Computed values

- Cd1 Hg1 Mg4 S4 Se2 [Pm, no. 6]: DFT (LDA) calculated E_gap 0.9 eV
- Ba1 Sc1 Si1 [P4/nmm, no. 129], (101) slab, 8.0 Å film: hybrid DFT (HSE06) calculated E_gap 0.0 eV
- ZrTiSi2Te2 [P4mm]: HISS (remark: doubtful: it relaxed to a cell whose proportions differ from the given one's by over 8%) calculated E_gap 0.0 eV
- Mg2LaZn4 [I4/mmm], (100) surface, 3.5 Å film: hybrid DFT (HSE06) calculated E_gap 0.0 eV
- C9 Ca9 Se2 Te1 [P-62m, no. 189]: DFT (PBEsol) calculated E_gap 0.9 eV
- In3 Ni1 Pd1 [P-3m1, no. 164], (10-10) slab, 7.7 Å film: HSEsol calculated E_gap 0.0 eV
- Al2 Lu1 Ni1 [Cmcm, no. 63], (001) slab, 10.2 Å film: r2SCAN+rVV10 calculated E_gap 0.0 eV
- Hf2 N1 Zr1 [Cmmm, no. 65]: hybrid DFT (HSE06) calculated E_gap 0.0 eV
- Mg2SiGeP2As2 [C2]: hybrid DFT (HSE06) calculated E_gap 2.0 eV
- Sn4BiTe5 [I4/m], (110) surface, 7.0 Å film: BEEF-vdW calculated E_gap 0.0 eV
- ordered Cd0.5Hg0.5Te [Pnma, no. 62], (001) slab, 18.0 Å film: HSE12s calculated E_gap 1.5 eV
- Sc6PtS2 [P-62m]: HSEsol calculated E_gap 0.0 eV
- Ce2 Si7 [Cmmm, no. 65], (110) slab, 17.1 Å film: hybrid DFT (HSE06) calculated E_gap 0.0 eV
- F7 H1 O2 V4 [P1, no. 1]: DFT (r2SCAN) calculated E_gap 1.0 eV
- As2 Ca1 Co2 [P4/nmm, no. 129], (100) slab, 4.0 Å film: DFT (PBEsol) calculated E_gap 0.0 eV
- Cu4 Pd1 Zn5, thin film exposing the (110) face, about 8 Å thick, with Cd for the outermost Zn: DFT (r2SCAN) calculated E_gap 0.0 eV